Relaxed structures from a DFT study of these cases:
- C on O's site with added H near the interface of amorphous Al2O3 on amorphous InGa3Zn2O8
- C on O's site near the interface of amorphous Al2O3 on amorphous InGa3Zn2O8

They can include metastable forms and reference structures, such as a clean host or a free molecule. Learned potentials proposed many of the starting structures, and made any amorphous part.

A periodic cell (Al52CGa30HIn10O157Zn20, charge +7), relaxed in r2SCAN:
271
Lattice="11 0 0 0 11 0 0 0 25.3497" pbc="T T T"
O 7.738 9.407 0.236
Ga 8.238 3.928 0.283
O 0.223 9.941 0.31
In 2.442 3.962 0.473
O 5.487 7.2 0.65
Zn 7.342 0.338 0.671
Zn 3.561 0.765 0.776
Ga 9.49 9.174 0.895
Ga 5.47 5.266 1.008
Ga 3.415 7.36 1.027
O 8.829 5.519 1.121
O 5.752 3.269 1.242
O 3.615 5.497 1.247
In 10.877 6.246 1.198
O 1.482 7.771 1.215
O 8.946 2.889 1.648
Zn 10.89 2.938 1.724
O 0.323 1.062 1.79
O 2.944 2.372 1.75
Zn 1.418 9.695 1.897
O 3.171 10.381 2.05
O 8.893 10.609 2.114
O 6.177 0.444 2.283
O 0.692 4.574 2.331
O 9.759 7.841 2.268
Ga 6.014 2.208 2.674
Zn 8.17 6.512 2.69
O 5.972 5.595 2.843
O 3.92 7.925 2.827
Ga 10.197 0.446 3.108
Zn 8.663 3.862 3.235
O 7.152 8.078 3.187
Ga 2.796 2.077 3.51
Ga 5.548 7.328 3.488
In 7.229 10.088 3.479
O 0.278 9.877 3.565
Ga 3.86 10.017 3.667
O 4.613 2.675 3.933
Ga 10.573 8.119 3.884
O 7.255 2.658 3.98
Zn 4.713 4.707 3.955
O 0.885 6.843 3.953
Ga 1.187 4.942 4.061
O 10.025 1.919 4.265
O 8.753 5.42 4.268
Zn 2.739 7.248 4.337
O 2.895 0.544 4.538
O 1.714 3.064 4.586
O 3.046 5.322 4.71
O 5.422 9.884 4.651
O 8.611 10.804 4.898
Zn 1.407 10.233 5.03
O 2.961 9.002 5.114
Ga 8.345 1.671 5.15
O 5.115 7.213 5.34
Ga 5.544 2.635 5.563
O 9.931 8.148 5.575
O 5.933 4.41 5.733
Zn 10.904 2.89 5.757
O 0.488 4.822 5.838
O 6.66 1.276 6.029
Ga 4.59 8.865 6.093
In 8 5.133 6.179
Zn 2.777 0.909 6.549
O 8.837 3.025 6.471
In 2.449 4.102 6.468
Zn 10.861 6.58 6.463
In 9.049 9.668 6.614
Zn 4.951 5.846 6.715
O 1.199 10.743 6.827
O 4.082 2.443 6.857
O 1.385 7.539 7.191
O 4.408 10.618 7.221
Ga 6.248 10.986 7.221
O 1.299 2.49 7.29
O 7.072 9.361 7.344
O 9.374 5.95 7.519
O 6.605 5.989 7.773
Ga 1.098 9.219 7.79
O 9.175 0.402 7.873
O 3.448 5.253 7.899
O 4.426 8.163 7.908
In 8.368 2.255 8.383
Zn 2.755 7.082 8.414
O 10.281 9.104 8.375
O 6.371 1.287 8.622
Ga 4.715 2.161 8.594
In 6.353 7.919 8.855
Ga 0.784 2.318 8.997
Ga 4.065 9.869 8.967
Zn 9.623 4.998 9.113
O 2.301 9.348 9.22
Ga 6.412 4.961 9.303
O 3.72 0.863 9.531
O 5.026 3.691 9.485
Ga 9.86 10.85 9.537
O 10.29 3.192 9.605
O 7.886 3.95 9.562
Ga 9.663 7.933 9.678
O 0.493 0.706 9.796
Ga 3.676 4.921 9.925
O 7.975 7.339 9.96
O 5.633 9.691 10.014
O 2.224 3.282 10.061
O 5.269 6.279 10.069
O 2.522 6.361 10.225
O 10.386 6.381 10.334
Zn 6.701 0.375 10.389
O 8.548 1.038 10.368
H 3.917 1.029 10.474
Zn 1.819 10.612 10.635
O 9.818 9.453 10.819
C 1.992 3.076 11.339
In 9.115 2.714 11.455
In 1.009 6.094 11.529
Zn 8.288 6.506 11.741
O 3.32 10.028 11.747
O 2.305 1.926 11.831
O 5.627 1.064 11.859
O 4.024 4.83 11.887
Ga 4.797 6.519 11.909
O 1.458 3.969 12.037
O 8.607 4.573 12.243
Zn 5.122 10.197 12.238
O 0.815 10.425 12.45
O 6.458 6.92 12.495
Ga 10.166 9.264 12.624
Ga 2.424 8.913 12.848
O 0.745 7.971 12.912
Ga 1.078 1.106 13.02
O 10.706 2.324 13.021
O 3.686 7.502 13.013
O 8.796 7.99 13.043
O 8.165 1.709 13.321
Ga 6.317 1.868 13.318
O 10.99 5.567 13.29
O 6.239 3.68 13.635
Zn 4.31 4.124 13.588
Ga 7.025 8.144 13.741
Al 10.813 3.933 13.836
Al 7.856 4.387 13.815
O 6.363 9.917 13.759
O 9.742 10.198 14.242
Al 0.483 6.859 14.344
Ga 9.173 0.939 14.66
O 2.869 9.169 14.656
O 1.732 0.924 14.776
O 9.287 3.874 14.764
O 7.529 5.813 14.812
Al 3.698 7.468 14.925
O 5.542 1.386 15.018
O 4.232 5.669 15.039
O 2.017 6.546 15.061
O 3.434 3.292 15.215
O 0.987 3.912 15.198
O 5.719 7.631 15.163
Al 6.274 10.803 15.318
O 10.246 7.283 15.507
Al 1.966 10.332 15.532
Al 2.588 4.901 15.616
Al 9.807 9.056 15.636
Al 5.887 5.817 15.65
Al 1.152 2.263 15.784
O 7.913 0.262 15.945
O 10.366 1.831 15.886
Al 8.647 6.543 16.032
O 8.164 8.372 15.986
Al 4.83 2.671 16.118
O 0.416 9.743 16.172
Al 9.543 3.401 16.493
O 5.833 4.139 16.475
O 5.529 9.792 16.528
Al 6.533 8.292 16.737
O 3.748 7.777 16.913
O 8.911 5.062 17.044
O 7.995 2.729 17.14
O 2.857 10.555 17.078
O 6.793 6.441 17.163
O 2.376 5.181 17.384
O 1.586 2.285 17.49
Al 7.241 4.301 17.507
Al 4.138 9.394 17.539
Al 7.908 1.038 17.579
O 4.34 1.948 17.651
Al 0.749 9.583 17.912
Al 2.666 6.867 18.009
Al 2.753 1.085 18.115
O 10.509 3.418 18.088
O 1.342 7.997 18.24
O 6.487 0.49 18.404
Al 1.115 4.385 18.407
O 10.117 9.114 18.446
O 9.405 0.777 18.495
O 6.764 8.546 18.482
Al 10.957 1.715 18.558
O 0.067 5.775 18.604
O 0.988 0.158 18.652
Al 9.402 5.112 19.015
Al 7.186 6.848 18.986
O 8.926 6.875 19.083
Al 10.669 7.46 19.089
O 7.48 4.763 19.166
Al 5.192 1.521 19.267
O 4.479 9.377 19.314
Al 9.432 10.314 19.547
O 3.406 6.715 19.603
Al 6.35 9.963 19.603
O 3.405 0.941 19.719
O 1.901 4.21 20.014
O 5.885 6.391 20.079
O 0.558 1.92 20.212
O 6.028 2.804 20.204
O 7.945 10.239 20.345
Al 4.785 7.761 20.492
Al 1.003 0.175 20.605
Al 6.113 4.626 20.59
O 2.102 9.776 20.645
O 5.561 0.347 20.651
O 9.807 4.698 20.679
Al 2.951 5.476 20.783
O 0.128 7.496 20.775
Al 3.798 10.481 20.796
O 10.447 10.417 20.914
O 6.159 8.792 21.156
Al 1.341 3.035 21.283
O 4.356 4.554 21.347
Al 6.599 1.666 21.639
Al 0.063 5.811 21.624
Al 1.682 8.189 21.58
O 3.609 8.239 21.785
O 1.841 6.271 21.888
O 8.276 2.366 22.003
O 7.182 4.896 22.039
Al 7.526 9.628 21.969
Al 8.847 4.226 22.133
O 2.706 2.476 22.284
O 1.006 0.503 22.365
O 0.458 4.031 22.398
O 3.867 10.944 22.577
Al 4.139 3.42 22.71
Al 10.589 10.26 22.719
O 6.938 0.129 22.798
O 9.754 5.976 22.832
O 9.037 9.093 22.761
O 5.612 2.469 22.896
Al 2.483 0.887 23.147
O 0.811 8.888 23.066
O 4.979 6.4 23.268
Al 6.546 5.782 23.447
Al 4.185 7.907 23.436
Al 8.722 1.792 23.636
Al 9.233 7.484 23.559
Al 5.333 10.841 23.6
O 9.283 3.621 23.946
O 9.984 0.578 23.985
O 7.54 7.153 23.988
O 5.426 9.117 24.004
Al 0.055 4.01 24.089
O 4.024 3.517 24.473
O 2.905 8.059 24.637
O 2.13 0.577 24.803
Al 5.689 2.645 24.803
O 6.609 4.62 24.826
Al 1.073 8.437 24.806
O 7.506 1.999 24.919
O 5.153 0.872 25.015
O 0.901 5.244 24.987
O 10.266 7.756 24.98
Al 6.562 8.22 25.049
O 0.564 2.663 25.11
Al 0.42 0.807 25.31

A periodic cell (Al52CGa30HIn10O157Zn20, charge +5), relaxed in r2SCAN:
271
Lattice="11 0 0 0 11 0 0 0 25.3497" pbc="T T T"
O 7.756 9.392 0.222
Ga 8.248 3.942 0.266
O 0.237 9.925 0.302
In 2.445 3.933 0.441
O 5.497 7.155 0.586
Zn 7.361 0.327 0.678
Zn 3.569 0.774 0.787
Ga 9.502 9.166 0.895
Ga 5.475 5.237 0.989
Ga 3.415 7.327 0.984
O 8.824 5.54 1.088
O 5.757 3.258 1.224
O 3.619 5.467 1.188
In 10.884 6.244 1.214
O 1.489 7.757 1.185
O 8.974 2.91 1.611
Zn 10.914 2.929 1.728
O 0.314 1.052 1.786
O 2.94 2.376 1.758
Zn 1.421 9.672 1.903
O 3.171 10.372 2.027
O 8.911 10.615 2.098
O 6.199 0.463 2.276
O 0.681 4.576 2.333
O 9.773 7.849 2.271
Ga 6.032 2.225 2.682
Zn 8.171 6.508 2.686
O 3.908 7.88 2.744
O 5.982 5.597 2.806
Ga 10.195 0.457 3.135
O 7.147 8.1 3.065
Zn 8.72 3.862 3.226
Ga 5.546 7.354 3.4
Ga 2.808 2.115 3.531
In 7.261 10.096 3.467
O 0.291 9.892 3.57
Ga 3.861 10.114 3.656
O 4.63 2.689 3.933
O 7.297 2.69 3.928
O 0.885 6.862 3.904
Ga 10.575 8.138 3.898
Zn 4.747 4.732 3.97
Ga 1.185 4.961 4.061
O 10.028 1.977 4.244
O 8.755 5.432 4.254
Zn 2.748 7.263 4.276
O 2.908 0.583 4.549
O 5.447 9.875 4.545
O 1.702 3.089 4.582
O 3.049 5.338 4.679
O 8.656 10.853 4.867
O 2.982 9.024 5.028
Zn 1.446 10.264 5.032
Ga 8.332 1.718 5.137
O 5.136 7.235 5.245
Ga 5.474 2.639 5.622
O 9.877 8.176 5.561
O 5.924 4.41 5.709
Zn 10.861 2.925 5.807
O 0.473 4.859 5.819
O 6.65 1.299 5.992
Ga 4.624 8.897 6.007
In 7.984 5.151 6.172
O 8.818 3.046 6.465
In 2.422 4.092 6.455
Zn 10.837 6.61 6.474
Zn 4.931 5.896 6.638
In 9.092 9.746 6.626
Zn 2.732 0.937 6.716
O 1.152 10.768 6.814
O 4.039 2.49 6.87
O 4.45 10.618 7.043
O 1.362 7.623 7.077
Ga 6.258 0.039 7.242
O 1.211 2.537 7.314
O 7.101 9.418 7.266
O 9.361 5.964 7.502
O 6.576 6.055 7.692
O 3.43 5.306 7.806
O 4.419 8.197 7.783
Ga 1.08 9.254 7.809
O 9.189 0.46 7.914
Zn 2.775 7.165 8.262
In 8.344 2.315 8.415
O 10.281 9.155 8.4
O 6.311 1.353 8.621
Ga 4.594 2.148 8.69
In 6.331 7.993 8.774
Ga 4.034 9.986 8.825
Ga 0.779 2.447 9.078
O 3.446 0.839 9.213
Ga 6.282 5.027 9.219
Zn 9.514 5.078 9.154
O 2.309 9.354 9.188
O 4.927 3.746 9.476
O 7.779 4.054 9.45
O 10.186 3.238 9.579
Ga 9.889 10.939 9.596
Ga 9.631 8.014 9.709
Ga 3.482 4.923 9.814
O 5.62 9.786 9.819
O 0.509 0.818 9.923
O 7.938 7.428 9.916
O 2.123 3.451 9.999
O 2.35 6.408 9.999
O 5.226 6.424 9.95
Zn 6.65 0.395 10.387
O 8.512 1.089 10.384
O 10.311 6.445 10.376
Zn 2.11 10.895 10.488
H 2.459 2.88 10.71
O 9.779 9.523 10.85
In 9.174 2.712 11.497
In 1.032 6.187 11.461
O 3.801 5.099 11.708
Zn 8.199 6.526 11.667
O 3.313 10.026 11.728
Ga 4.703 6.699 11.757
O 5.733 1.1 11.938
O 8.562 4.606 12.135
O 2.672 1.821 12.386
O 6.367 6.938 12.441
Zn 4.992 10.392 12.385
O 0.823 10.355 12.545
Ga 10.133 9.251 12.641
O 10.79 2.346 12.867
O 0.689 7.915 12.887
Ga 2.326 8.998 12.85
C 2.934 2.93 13.012
O 3.607 7.561 12.977
O 8.714 7.993 13.008
Ga 1.08 1.051 13.052
Zn 4.546 4.027 13.083
O 0.178 5.415 13.175
O 8.246 1.671 13.42
Ga 6.411 1.841 13.432
O 1.971 3.603 13.499
O 6.338 3.674 13.593
Ga 6.942 8.147 13.692
Al 7.957 4.389 13.754
O 6.297 9.922 13.816
Al 0.043 3.821 13.89
Al 0.5 6.757 14.28
O 9.713 10.141 14.274
O 9.392 3.882 14.656
O 2.813 9.142 14.676
Ga 9.219 0.891 14.779
O 7.513 5.758 14.774
O 1.699 0.89 14.864
Al 3.659 7.399 14.87
O 4.197 5.523 14.954
O 5.525 1.379 15.096
O 2.005 6.506 15.074
O 5.676 7.551 15.135
O 10.226 7.204 15.394
Al 6.261 10.783 15.389
O 0.748 3.982 15.594
Al 2.578 4.856 15.641
Al 5.846 5.705 15.58
Al 9.797 8.97 15.622
Al 1.912 10.296 15.574
O 3.14 3.111 15.731
O 10.44 1.792 15.902
Al 1.447 2.346 15.89
O 7.909 0.196 15.996
Al 8.644 6.482 15.967
O 8.163 8.29 16.011
Al 4.742 2.606 16.236
O 0.377 9.66 16.214
Al 9.718 3.423 16.406
O 5.807 4.046 16.471
O 5.519 9.722 16.552
Al 6.504 8.194 16.721
O 3.745 7.722 16.916
O 8.083 2.7 17.039
O 8.952 5.034 16.981
O 6.765 6.341 17.123
O 2.813 10.496 17.134
Al 7.291 4.24 17.417
O 2.421 5.177 17.428
Al 4.116 9.336 17.543
Al 7.928 1.042 17.588
O 1.55 2.281 17.684
O 4.327 1.816 17.763
Al 0.737 9.529 17.949
Al 2.677 6.833 18.036
Al 2.709 1.008 18.228
O 10.45 3.406 18.17
O 1.345 7.95 18.279
O 6.52 0.448 18.425
Al 1.153 4.31 18.387
O 9.398 0.749 18.532
O 6.76 8.448 18.472
O 10.114 9.053 18.5
Al 10.933 1.705 18.593
O 0.11 5.714 18.629
O 0.957 0.111 18.691
Al 7.201 6.74 18.938
Al 9.451 4.993 18.984
O 7.493 4.656 19.107
O 8.937 6.767 19.064
Al 10.66 7.386 19.1
Al 5.19 1.415 19.321
O 4.489 9.311 19.315
O 3.433 6.681 19.634
Al 6.362 9.881 19.588
Al 9.436 10.28 19.563
O 3.365 0.834 19.829
O 1.918 4.161 20.027
O 5.909 6.301 20.053
O 6.037 2.715 20.229
O 0.528 1.874 20.266
O 7.947 10.171 20.347
Al 4.826 7.68 20.493
Al 1.002 0.134 20.625
Al 6.137 4.544 20.552
O 2.05 9.694 20.64
O 5.571 0.245 20.674
O 9.808 4.65 20.692
Al 2.968 5.421 20.782
O 0.102 7.437 20.794
Al 3.776 10.324 20.849
O 10.43 10.402 20.945
O 6.195 8.7 21.157
Al 1.351 2.998 21.287
O 4.372 4.485 21.333
Al 6.617 1.591 21.644
Al 0.069 5.761 21.62
Al 1.66 8.138 21.571
O 3.646 8.295 21.756
O 1.867 6.253 21.878
O 8.285 2.315 22.005
O 7.185 4.843 22.019
Al 7.533 9.569 21.969
Al 8.843 4.173 22.123
O 2.707 2.428 22.293
O 1.025 0.432 22.391
O 0.498 4.017 22.405
O 3.869 10.892 22.61
Al 4.156 3.353 22.69
Al 10.59 10.222 22.733
O 6.958 0.077 22.805
O 9.046 9.055 22.773
O 5.62 2.394 22.895
O 9.779 5.931 22.854
O 0.804 8.836 23.065
Al 2.494 0.848 23.159
O 4.992 6.409 23.161
Al 6.543 5.762 23.405
Al 4.207 7.912 23.409
Al 8.733 1.763 23.643
Al 9.251 7.445 23.561
Al 5.348 10.824 23.609
O 9.289 3.59 23.93
O 9.992 0.553 23.994
O 7.547 7.123 23.961
O 5.449 9.098 24.004
Al 0.053 4.012 24.085
O 4.04 3.488 24.449
O 2.916 8.033 24.601
O 2.139 0.576 24.819
Al 5.704 2.618 24.798
O 6.612 4.597 24.787
Al 1.078 8.411 24.8
O 7.512 1.974 24.912
O 5.16 0.85 25.024
O 0.901 5.237 24.99
O 10.269 7.739 24.984
Al 6.59 8.194 25.039
O 0.574 2.656 25.097
Al 0.426 0.795 25.315

A periodic cell (Al52CGa30HIn10O157Zn20, charge +7), relaxed in HSE06:
271
Lattice="11 0 0 0 11 0 0 0 25.3497" pbc="T T T"
Ga 8.22 3.854 0.196
O 7.763 9.4 0.23
O 0.245 9.886 0.282
In 2.461 3.864 0.375
O 5.42 7.144 0.384
Zn 7.12 0.256 0.547
Zn 3.553 0.73 0.713
Ga 5.483 5.241 0.911
Ga 3.403 7.273 0.948
Ga 9.516 9.141 0.887
O 8.789 5.467 1.044
O 3.623 5.415 1.128
O 5.852 3.258 1.208
In 10.852 6.174 1.179
O 1.483 7.678 1.174
O 8.942 2.887 1.628
O 0.336 1.03 1.726
O 2.973 2.348 1.728
Zn 10.886 2.897 1.661
Zn 1.502 9.614 1.811
O 3.24 10.331 1.991
O 9.02 10.468 2.21
O 6.299 0.455 2.308
O 9.813 7.782 2.259
O 0.516 4.539 2.462
Zn 8.165 6.548 2.576
Ga 6.209 2.222 2.652
O 5.976 5.611 2.72
O 3.938 7.834 2.726
O 7.13 8.121 2.947
Ga 10.345 0.343 3.085
Zn 8.687 3.984 3.132
Ga 5.589 7.335 3.398
Ga 2.957 2.047 3.489
O 0.448 9.808 3.523
In 7.352 10.08 3.487
Ga 3.95 9.983 3.592
O 4.755 2.657 3.889
Zn 4.762 4.698 3.871
Ga 10.624 8.116 3.855
O 7.427 2.668 3.982
Ga 1.153 4.88 4.131
O 0.884 6.809 4.086
O 8.719 5.517 4.192
Zn 2.781 7.173 4.232
O 10.255 1.64 4.431
O 3.021 0.489 4.497
O 5.518 9.79 4.52
O 1.823 2.943 4.624
O 3.061 5.242 4.602
O 3.115 8.912 5.042
Zn 1.564 10.059 5.026
O 8.574 10.794 5.029
Ga 8.487 1.696 5.195
O 5.278 7.156 5.254
Ga 5.665 2.657 5.541
O 5.967 4.449 5.635
O 10.118 8.351 5.585
Zn 0.557 1.854 5.792
O 6.768 1.329 6.045
O 0.679 4.86 5.969
Ga 4.77 8.807 5.996
In 7.923 5.244 6.078
In 2.582 3.989 6.41
Zn 10.994 6.757 6.405
Zn 3.131 0.773 6.527
O 8.8 3.066 6.538
Zn 5.024 5.848 6.691
In 9.204 9.741 6.73
O 4.244 2.43 6.835
O 1.341 10.81 6.752
O 4.644 10.543 7.04
Ga 6.454 0.009 7.215
Zn 10.352 4.228 7.233
O 1.493 7.685 7.214
O 9.446 5.927 7.261
O 7.234 9.37 7.334
O 1.437 2.487 7.406
O 3.51 5.199 7.775
O 6.623 5.956 7.827
O 4.609 8.139 7.81
Ga 1.242 9.339 7.883
O 9.302 0.414 8.04
Zn 2.939 7.08 8.242
In 8.475 2.279 8.515
Ga 4.817 2.112 8.635
O 10.503 9.19 8.598
O 6.498 1.266 8.666
In 6.557 7.927 8.809
Ga 4.245 9.929 8.803
O 10.287 3.405 9.034
Ga 0.926 2.599 9.192
O 2.497 9.467 9.236
O 3.74 0.812 9.263
Ga 6.435 4.949 9.39
O 5.023 3.703 9.489
O 7.836 3.88 9.68
Ga 10.058 10.837 9.7
Ga 3.479 4.65 9.753
O 0.592 0.921 9.935
O 8.273 7.491 9.872
Ga 10.016 7.921 9.948
O 5.723 9.68 9.901
O 1.891 3.845 10.136
O 3.115 6.465 10.059
Zn 2.273 0.185 10.346
Zn 6.739 0.365 10.443
O 5.879 6.383 10.417
O 10.852 6.354 10.431
O 8.703 0.956 10.567
In 9.542 4.697 10.631
H 3.059 9.261 11.093
O 10.06 9.441 11.089
In 1.609 5.846 11.514
Ga 4.382 6.731 11.61
Zn 7.49 6.97 11.602
O 3.053 9.962 11.771
O 3.769 4.942 11.919
O 5.721 0.858 11.98
Ga 9.41 1.683 12.087
O 10.271 3.272 12.096
O 8.261 5.274 12.159
Zn 5.14 10.016 12.272
O 2.778 7.357 12.45
O 5.505 8.02 12.429
O 10.823 0.505 12.634
Ga 9.788 9.121 12.924
O 8.235 8.137 13.005
Ga 2.132 8.931 13.116
O 0.45 5.418 13.213
O 0.409 8.235 13.312
C 0.758 0.8 13.44
Ga 6.372 1.713 13.447
O 8.271 1.383 13.523
O 6.324 3.561 13.473
Zn 4.396 4.178 13.547
Al 7.836 4.512 13.662
Al 10.872 3.829 13.755
O 1.533 10.862 13.824
O 0.903 1.996 13.884
Ga 6.651 8.361 13.899
O 6.228 10.135 14.051
Al 0.491 6.779 14.369
O 9.269 3.842 14.573
O 9.649 9.97 14.588
O 3.071 9.074 14.734
O 7.369 5.8 14.78
Ga 9.108 0.66 15.04
O 4.2 5.745 14.988
O 5.517 1.466 15.144
O 3.389 3.39 15.165
O 1.989 6.61 15.229
Al 3.641 7.458 15.329
O 5.658 7.651 15.314
O 0.848 3.994 15.38
O 10.179 7.091 15.488
Al 2.101 10.292 15.641
Al 6.114 10.878 15.625
Al 2.511 4.914 15.671
Al 5.814 5.807 15.728
Al 1.173 2.291 15.837
O 10.332 1.782 15.955
Al 8.559 6.476 15.981
Al 9.938 8.852 16.035
O 2.268 0.969 16.06
O 7.777 0.175 16.202
Al 4.684 2.707 16.171
O 8.197 8.261 16.16
O 0.598 9.53 16.206
Al 9.481 3.375 16.415
O 5.728 4.146 16.5
O 5.462 9.711 16.729
O 8.817 4.993 16.922
Al 6.577 8.268 16.87
O 7.895 2.681 17.047
O 3.84 7.586 17.146
O 6.734 6.381 17.22
O 2.759 10.091 17.413
Al 7.197 4.261 17.467
O 2.481 5.112 17.464
Al 7.804 1.077 17.74
O 4.25 1.939 17.69
O 1.433 2.53 17.719
Al 4.177 9.203 17.806
Al 2.625 1.025 17.943
Al 1.025 9.497 17.962
O 10.21 3.37 18.157
Al 2.724 6.714 18.23
O 10.179 9.017 18.249
O 1.37 7.82 18.339
Al 1.187 4.23 18.402
O 6.381 0.464 18.492
O 9.327 0.731 18.534
O 0.89 0.191 18.568
Al 10.841 1.739 18.579
O 0.104 5.607 18.581
O 6.812 8.475 18.597
Al 9.44 4.93 18.985
O 8.972 6.731 19.019
Al 7.23 6.755 19.005
Al 10.708 7.306 19.021
O 7.481 4.642 19.144
Al 5.041 1.422 19.307
Al 9.446 10.187 19.43
O 4.563 9.296 19.494
O 3.325 0.771 19.655
Al 6.327 9.883 19.71
O 3.475 6.626 19.817
O 1.904 4.164 20.08
O 5.978 6.298 20.142
O 5.946 2.743 20.199
O 0.451 1.876 20.25
O 7.981 10.177 20.317
Al 0.977 0.134 20.491
O 1.98 9.649 20.48
Al 6.141 4.535 20.559
O 9.795 4.645 20.707
O 0.1 7.383 20.738
O 5.572 0.305 20.754
Al 3.692 10.261 20.803
O 10.446 10.304 20.82
Al 2.941 5.377 20.905
Al 4.957 7.518 20.959
Al 1.295 2.974 21.273
O 6.262 8.744 21.304
O 4.376 4.472 21.445
Al 6.617 1.627 21.536
Al 1.641 8.114 21.517
Al 0.05 5.746 21.616
O 3.569 8.432 21.803
O 8.254 2.336 21.94
O 1.833 6.259 21.949
O 7.166 4.817 22.04
Al 7.637 9.619 21.966
Al 8.831 4.156 22.129
O 1.011 0.37 22.28
O 2.657 2.385 22.267
O 0.489 4.002 22.411
Al 10.618 10.178 22.629
O 3.837 10.902 22.566
Al 4.139 3.225 22.658
O 7.131 0.147 22.839
O 5.086 6.715 22.774
O 9.102 9.039 22.758
O 5.574 2.219 22.884
O 9.773 5.917 22.865
O 0.805 8.807 23.03
Al 2.44 0.799 23.093
Al 6.507 5.833 23.331
Al 4.185 8.107 23.438
Al 8.617 1.603 23.533
Al 9.249 7.431 23.545
Al 5.383 10.976 23.464
O 9.995 0.519 23.918
O 9.264 3.554 23.905
O 7.532 7.156 23.938
O 5.449 9.248 24.016
Al 0.014 3.967 24.069
O 4.049 3.425 24.415
O 2.9 8.043 24.615
O 6.521 4.632 24.704
O 2.115 0.548 24.761
Al 5.711 2.62 24.783
Al 1.05 8.373 24.762
O 7.503 1.998 24.878
O 5.214 0.829 25.031
O 0.887 5.148 25.032
O 10.258 7.707 24.982
Al 6.576 8.254 24.98
O 0.568 2.619 25.078
Al 0.397 0.757 25.247
